Simulation summary

## LiSiB6 in Cmce
DFT (r2SCAN) results
electronic permittivity by r2SCAN: 7.87

## SnCd12Hg5Se6S12 in #8
DFT (r2SCAN) results
electronic permittivity by r2SCAN: 6.85

## Al2ZnSiP4 in #121
DFT (r2SCAN) results
electronic permittivity by r2SCAN: 8.32

## PbCa4O5 in #87
DFT (r2SCAN) results
electronic permittivity by r2SCAN: 4.62

## ZrMg3S4 in #194
DFT (r2SCAN) results
electronic permittivity by r2SCAN: 8.85

## ZnMgSeS in #156
DFT (r2SCAN) results
electronic permittivity by r2SCAN: 4.92

## TaMg2Na3O6 in #12
DFT (r2SCAN) results
electronic permittivity by r2SCAN: 3.20

## AgLaOS in #129
DFT (r2SCAN) results
electronic permittivity by r2SCAN: 6.30